Computed values

r2SCAN on HSE06 geometries run on wurtzite GaN (space group P63mc), Cd on Ga's site next to Mg on Ga's site, charge 0, spin 1, about Cs symmetry, nucleus: Ga with 4 N at 1.93 to 1.96 Å, 5.2 Å from the atom with the most spin (remark: the isotropic part lacks core polarization; in a test radical the isotropic part was over 25% off the all-electron value) finished: isotropic ⁶⁹Ga hyperfine coupling a = -33.3 MHz, axial ⁶⁹Ga hyperfine coupling b (A∥ = a + 2b) = 0.96 MHz
r2SCAN ΔSCF on r2SCAN+rVV10 geometries run on pristine Mo(110), N atom (bonded to 3 C and Al) of intact adsorbed AlH3(NMe3), adsorbate coverage of 0.89 per nm² (remark: not checked against measurements; at best metastable, as a reacted form is lower; the hole is probably overscreened in this small cell) finished: core-level N 1s binding-energy shift (relative to N bonded to 3 C and Al in gaseous AlH3(NMe3), after adding the adsorbate-free surface's work function) = 0.18 eV, final-state (screening) part of the N 1s shift (relative to N bonded to 3 C and Al in gaseous AlH3(NMe3), after adding the adsorbate-free surface's work function) = -1.65 eV
HSE06 ΔSCF on r2SCAN geometries run on amorphous In-Ga-Zn oxide (In:Ga:Zn = 2:1:2), Zn atom (neighbours O at 1.91, 1.93 and 2.05 Å; H at 1.70 Å; nearest metal Zn at 2.52 Å; 1.7 Å from the defect) at an O vacancy holding one H (charge +1; as H on metal; the missing O was bonded to 1 In and 3 Zn; nearest metals Zn at 1.9 Å, Zn at 2.3 Å, Zn at 2.5 Å, In at 2.8 Å and Zn at 3.8 Å) (remark: not checked against measurements; a learned potential made the glass; without the cell's charged background, about 0.2 eV higher per unit of positive charge) finished: core-level Zn 2p binding-energy shift (relative to its element's mean in the defect-free film) = 0.34 eV
HSE06 on r2SCAN+rVV10 geometries run on Al/H co-doped Hf0.5Zr0.5O2 (antipolar o-phase, Pbca, 3.12% Al on cation sites, 1.56% H on anion sites), zero external stress, random alloy modelled by one Zr16Hf15AlO63H SQS (remark: not checked against measurements) finished: theoretical band gap (counting any defect levels) = 5.47 eV
r²SCAN run on MoP (molybdenum phosphide) (space group P-6m2, No. 187), interstitial palladium diffusion finished: Bader charge of Pd (at the transition state) = -0.31 e, magnetic moment of Pd (at the transition state) = 0 μB, relaxation volume (at the transition state) = 22.8 Å³, shortest Pd-Mo distance (at the transition state) = 2.31 Å, shortest Pd-P distance (at the transition state) = 2.49 Å
HSE run on Si(001) with an overlayer of HfO2, O atom (bonded to 3 Hf at 1.98 to 2.27 Å; 3.7 Å from the defect's centre; 2.1 Å into the amorphous HfO2 from the interface) at an O vacancy (charge +2; 2.7 Å into the amorphous HfO2 from the interface) in a stack (remark: one small model of the interface; includes a wider rearrangement of the stack; atoms move off their sites) finished: intrinsic-atomic-orbital (IAO) charge of O (ground state) = -0.73 e
r2SCAN+rVV10 run on monolayer of AlInS3 adopting the α-In2Se3 structure, layer sequence S–In–S–Al–S from top to bottom, uniform switching at fixed lattice from fourfold-below, sixfold-above, s = path length summed over all atoms, polar form having its fourfold metal below (remark: not checked against measurements) finished: energy relative to the start at s = 2.57 Å = 307.4 meV per 5-atom cell, energy relative to the start at s = 2.95 Å = 336.1 meV per 5-atom cell, energy relative to the start at s = 3.33 Å = 342.1 meV per 5-atom cell, energy relative to the start at s = 3.59 Å = 338.1 meV per 5-atom cell, energy relative to the start at s = 3.91 Å = 324.2 meV per 5-atom cell, energy relative to the start at s = 4.18 Å = 313.7 meV per 5-atom cell
r2SCAN+rVV10 run on Ge(100)-(2×1) passivated with one H per dimer atom, in which 0.8 H/nm² have been swapped for Br, A = 1.28 nm² per surface cell (remark: this method missed its lab check on level shifts) finished: highest occupied level of the slab's upper half (relative to vacuum) = -5.21 eV, lowest unoccupied level of the slab's upper half (relative to vacuum) = -3.83 eV
ωB97X-D3(BJ) run on gas-phase ligand exchange Cu(P(CH3)3)(acac) + AlCl3 → Cu(P(CH3)3)Cl + Al(acac)Cl2, acac: acetylacetonate finished: activation entropy at 298 K and 1 bar (from separated reactants, singlet path) = -200.8 J/(mol K), zero-point contribution to the activation enthalpy (from separated reactants, singlet path) = 4.2 kJ/mol
HSE06 on r2SCAN+rVV10 geometries run on a free-standing (011) film of 8 cation layers cut from polar orthorhombic (Pca21) ZrO2, polar axis c, at -1.5% biaxial strain, bare (remark: not checked against measurements; it may have no barrier to the lower form; only metastable; the k-mesh can miss a band edge) finished: electron affinity (from the bulk band edge, polarization's positive face) = 0.72 eV, electron affinity (from the bulk band edge, polarization's negative face) = 2.67 eV
harmonic transition-state theory on rev-vdW-DF2 run on reaction Ta(NH3)Cp(CO)4* → Ta(NH3)Cp(CO)3* + CO* on N-terminated ε-TaN(10-11) (remark: this method missed its lab check on barriers) finished: log10 of the forward rate constant in s⁻¹ (200 °C) = 11.2, log10 of the forward rate constant in s⁻¹ (300 °C) = 11.4, log10 of the forward rate constant in s⁻¹ (400 °C) = 11.6, log10 of the backward rate constant in s⁻¹ (300 °C, per site at unit coverages) = -2.7
rev-vdW-DF2 run on Al(N(CH3)2)2(Me-amd) on Al/Co-terminated CoAl(110), Me-amd: N,N'-dimethylacetamidinate (remark: this method missed its lab check on binding energies) finished: harmonic free energy of adsorption at 10 Pa (300 °C) = -0.06 eV, harmonic free energy of adsorption at 10 Pa (400 °C) = 0.30 eV
DD-PBE0 on r2SCAN geometries run on an extra Ir atom in amorphous Si2N2O, charge 0, mean over cells' lowest sites (remark: not checked against measurements; a learned potential made the glass; the guest binds to a flaw of the glass in some cells) finished: solution energy (against a free Ir atom) = -4.11 eV
rev-vdW-DF2 run on the reaction H2* → 2 H* on Al-terminated Al3Ta(110) precovered with 8.6 CH3 per nm², 1.4 nm² cell (remark: this method missed its lab check on clean surfaces' barriers; the layer has a lower arrangement that the search missed; the saddle is mainly another motion than the bond's breaking; it binds differently on the clean surface) finished: energy of the transition state less that on the clean surface, both relative to the gas = -0.31 eV
HSE run on Si_db (back-bonded to two Si and one O) in the vicinity of the interface of HfO2/SiO2 on a Si(001) substrate (model no. 2), 0.5 Å into the Si from interface 1, the upper (001) face of Si against SiO2, total charge -1, reaction: Si-H + H in a bond of the channel → bare Si + H2 (remark: one path at one site in one model; the bonds that change differ from those named; an end point may not be fully relaxed; the products have a lower arrangement; this method missed its lab check) finished: reverse barrier = 1.01 eV
transition-state theory on HSE06-D3(BJ)//r2SCAN+rVV10 run on otherwise clean InN(10-10) surface, reaction OH* + H* → O* + H2(g) (elimination from an adsorbed fragment; the group's H leaves with the other site's H) at two bonded surface atoms (In-OH and N-H), lateral cell area of 1.61 nm² (remark: not checked against measurements; a spin crossing wasn't calculated; the surface rearranged as it relaxed; this method's largest rise lies between other states) finished: log10 of the rate constant of crossing the barrier in s⁻¹ (from the start of the path, 400 °C) = -24.4, log10 of the rate constant of crossing the barrier in s⁻¹ (from the start of the path, 550 °C) = -17.5, log10 of the rate constant of crossing the barrier in s⁻¹ (from the start of the path, 700 °C) = -12.7
r2SCAN with a full core hole run on amorphous Ga-Zn oxide (Ga:Zn = 1:2), O atom (neighbours Zn at 1.95 Å (which has 3 O), Zn at 1.99 Å (4 O), Ga at 2.06 Å (5 O), Zn at 2.11 Å (5 O); 2.63 Å from the defect) at an O vacancy (charge +2; the missing O was bonded to 4 Zn; nearest metals Zn at 2.2 Å, Zn at 2.6 Å, Zn at 2.8 Å, Ga at 3.1 Å and Zn at 3.3 Å), 1 eV broadening, energy scale calibrated to ZnO's measured peak (remark: such values missed their lab check; a learned potential made the glass; includes a lasting rearrangement of the glass) finished: onset of the O K-edge absorption (where the cross-section reaches 0.25 Mb) = 532.12 eV, centroid of the O K-edge absorption (over 528 to 548 eV) = 538.46 eV, peak energy of the O K-edge absorption (1st of 3 peaks) = 534.0 eV, peak energy of the O K-edge absorption (2nd of 3 peaks) = 538.6 eV, peak energy of the O K-edge absorption (3rd of 3 peaks) = 544.6 eV
r²SCAN run on alpha-Al2O3 (space group R-3c, No. 167), Y(Al)–O(i), in the q = 0 charge state (remark: such values missed their lab check, which had only other elements) finished: initial-state Al 2p binding-energy shift from the perfect crystal (one atom 2.3 Å from the defect's centre) = -0.56 eV, initial-state Al 2p binding-energy shift from the perfect crystal (one atom 2.4 Å from the defect's centre) = 0.22 eV, initial-state Al 2p binding-energy shift from the perfect crystal (one atom 2.8 Å from the defect's centre) = 0.17 eV, initial-state Al 2p binding-energy shift from the perfect crystal (one atom 3.7 Å from the defect's centre) = 0.13 eV
HSE06 ΔSCF on r2SCAN+rVV10 geometries run on (101)-oriented α-cristobalite SiO2 with a single-silanol surface concentration of 4.9 × 10¹⁴ cm⁻², O atom (in C4H10AlO3; bonded to 2 O) of the adsorbed product of the step O-AlEt2* + O3 → O-AlEt(OOOEt)* (earlier: AlEt3 monomer binds at O-H and loses Et as C2H6), adsorbate coverage of 0.61 per nm² (remark: its lab check passed, but had no case like this; the product may have lower forms; less sure, as electrons probably drifted into a level that the hole pulls down) finished: core-level O 1s binding energy (from the vacuum level of the adsorbate-free surface, calibrated to one measured line) = 540.06 eV, core-level O 1s binding-energy shift (relative to the substrate's own line) = 2.11 eV
HSE run on rhombohedral LaAlO3 (space group R-3c), interstitial As finished: distance from the As atom to its nearest neighbour, O (charge +3) = 1.84 Å, distance from the As atom to its nearest neighbour, O (charge +1) = 2.04 Å, distance from the As atom to its nearest neighbour, O (charge -1) = 1.79 Å
GGA-PBEsol run on Ru-for-Co substitution at the coincidence-site-lattice interface of CoSi2(111) (Si-terminated) and TaN(0001) (WC-type, Ta-terminated), one impurity atom per 0.86 nm², near-coincidence match of 7:12 surface cells, in-plane rotation 10.9°, misfit accommodated by straining TaN -2.2% and -2.2% (remark: the same calculation in r2SCAN missed its lab check; an idealized interface, with no sites tried inside the TaN; the conductor would break within itself first) finished: Rice-Wang change in the work of separation per solute atom (negative if embrittling) (solute on the TaN fracture surface) = 1.90 eV
HISS run on regular O atom (as a self-trapping site) near the interface of amorphous HfO2 on amorphous InGaZn4O7, distance to interface 1 = 3.7 Å, in a-HfO2, Hf coordination number 2 (remark: one site in one model; shallow levels aren't counted) finished: stable charge with the Fermi level at the VBM of amorphous InGaZn4O7 = 2 e, stable charge with the Fermi level at the CBM of amorphous InGaZn4O7 = 0.00 e
RPBE run on regular Si-O bond near the interface of SiO2-covered GaN(1-100), 1.3 Å into the amorphous SiO2 from interface 1, total charge 0, reaction: among the atoms of Si-O + a free H atom, a step that forms O-H (remark: one path at one site in one model; a more direct path may be much lower; not checked against measurements) finished: energy of the transition state relative to the neutral site alone and a free H atom = 0.98 eV
HSE run on oxygen vacancy with an added nitrogen atom near the interface of SiO2 deposited on the polar faces of Al0.25Ga0.75N, 1.0 Å into amorphous SiO2 from interface 1 (metal-polar Al0.25Ga0.75N(0001)/SiO2) (remark: one site in one model; shallow levels aren't counted) finished: stable charge with the Fermi level at the VBM of Al0.25Ga0.75N = 2 e, stable charge with the Fermi level at the CBM of Al0.25Ga0.75N = -1 e